Calculated properties

1. amorphous In-Zn oxide (In:Zn = 2:1), In atom (neighbours O at 2.10, 2.20, 2.25, 2.27 and 2.42 Å; H at 1.80 Å; nearest metal In at 3.02 Å; 1.8 Å from the defect) at interstitial H (charge -1; as H on metal; nearest metals In at 1.8 Å, In at 1.9 Å, Zn at 2.9 Å, In at 3.0 Å and In at 3.2 Å): LAK ΔSCF on r²SCAN geometries (remark: not checked against measurements; a learned potential made the glass; usually not the lowest form at this charge; without the cell's charged background, about 0.2 eV higher per unit of positive charge) In 3d BE shift vs. mean In BE of the defect-free film 0.21 eV